DFT results

Within optPBE-vdW, the (101) face of tetragonal Hf3 Zn2 (P4/mmm) (9.5 Å film) is found to have a WF of 4.20 eV.
Within DFT (PBEsol), a (100) surface slab of dicobalt germanide (Co$_{2}$Ge) (about 7 Å thick, with Pt for the outermost Co) is found to have a total magnetic moment per atom of 0.47 μ_B/atom.
Within HSE06 hybrid DFT, the (010) face of orthorhombic Sc1 Sn1 Zn1 (Pnma) (8.6 Å film) is found to have a WF of 4.27 eV.
A substitutional Pd impurity at the Cu site (PdCu) in orthorhombic Ba2 Cu1 O3 (Immm) (1 in 5) was studied in r2SCAN meta-GGA, where its electronic density of states near the Fermi level (within about 0.4 eV) equals 0.101 states/eV per atom.